First-principles data

formula	space group	case	functional	remark	result	experimental value
NaRb3H4	C2	-	PET-MAD-S 1.6 (machine-learned potential)	-	mean atomic volume 23.3 Å³/atom	-
MgPb	Pmma	+3% biaxial strain in the (001) plane, other dimensions held	EAM (force field)	doubtful: it relaxed to a cell whose proportions differ from the given one's by over 8%	softest optical mode frequency at q = 0 (negative if unstable) 36.43 cm⁻¹	-
InGa₃Al₂P₆	Pm	-	DFT (PBE)	-	mean atomic volume 21.7 Å³/atom	-
InGaPSb	P3m1	on the lattice of InGaAsSb	DFT (LDA)	-	softest optical mode frequency at q = 0 (negative if unstable) 43.50 cm⁻¹	-
SnPbZr₂O₆	Pmm2	-	r2SCAN+rVV10	-	hole eff. mass (directional harmonic avg.) 0.584 m0	-
Na₂H₆SnO₆	-	two-dimensional structure	DFT (PBE)	-	ionization potential (IP) 5.91 eV	-
Li₂CuBi	Fm3̄m	at 16 GPa	r2SCAN+D3(BJ)	-	computed electronic band gap 0.00 eV	-
ordered MoS₀.₅SeTe₀.₅	P3m1	P3m1 order with 23% unlike pairs	r2SCAN+D3(BJ)	-	total energy minus that of the P3m1 configuration in which 31% of pairs are unlike -7.113 meV atom⁻¹	-
WNbSSe₃	P3m1	on the lattice of WTiSSe3	PBE+D3(BJ)	-	avg. NN distance rNN 2.520 Å; mean distance d_avg of the 6 nearest atoms from the Nb site 2.521 Å	-
Pb₃Zn₂S₃Se₂	R3m	on the lattice of Cd3Zn2S3Se2	DFT (PBEsol)	-	avg. NN distance rNN 2.465 Å; mean distance d_avg of the 4 nearest atoms from the Pb site 2.691 Å	-
anatase HfO2	I41/amd	-	MS2	doubtful: it includes the strain energy of another functional's geometry	enthalpy of formation -3.68 eV atom⁻¹	HfO2 (hafnia): formation enthalpy = -1113 kJ/mol (298.15 K)
ordered ScGa₀.₅Al₀.₅O₃	P6̄m2	-	DFT (PBE)	-	computed minimum direct energy gap 3.078 eV	-
BiSc₂F₉	Cmmm	-	PET-MAD-S 1.6 (machine-learned potential)	-	softest optical mode frequency at q = 0 (negative if unstable) -147.5 cm⁻¹	-
BiRuAl₂O₆	R3	on the lattice of BiRuFe2O6	SCAN	-	DOS within ~0.2 eV of EF 0.628 states/eV per atom; highest spin magnetic moment among all atomic sites 0.000 Bohr magnetons	-
Re₂CuAl	Pmmm	-	DFT (PBEsol)	-	mean atomic volume 13.8 Å³/atom	-
ordered ZnSe₀.₂₅Te₀.₃₇₅S₀.₃₇₅	Pm	-	DFT (PBEsol)	-	computed electronic band gap 0.74 eV	-
PbCaTi₂O₆	P4/mmm	-	r2SCAN+rVV10	-	computed electronic band gap 2.34 eV	-
Sr₂TiPbO₆	P4/mmm	-	DFT (PBE)	-	C44 65.47 GPa	-
perovskite BaSnO₃	-	-	DFT (PBEsol)	without LO-TO splitting	highest optical phonon frequency at Γ 609 cm⁻¹	highest zone-centre phonon = 723 cm⁻¹ (cubic perovskite, single crystal, LO3 mode, flux-grown, far-IR spectroscopy)
hexagonal NiSe	-	-2% biaxial strain in the (0001) plane	PBE+rVV10L	-	DOS within ~0.2 eV of EF 0.604 states/eV per atom	-
BiGaAl₂Sb₄	P4̄m2	-	RPBE	doubtful: the gap is so narrow that the bands may be crossed or inverted	computed minimum direct energy gap 0.393 eV	-
ScTiO₃	R3̄c	-	PW91	-	net magnetization 0.20 μB per atom	-
TiPtSi	F-43m	-	PBE+SOC	-	shear modulus (VRH average) 69.43 GPa; VRH Young's modulus 182.8 GPa; C11 228.3 GPa; C12 134.7 GPa; C44 90.46 GPa	-
CsSn₂PCl₆	P4/mmm	-	DFT (PBEsol)	-	DOS within ~0.2 eV of EF 1.441 states/eV per atom	-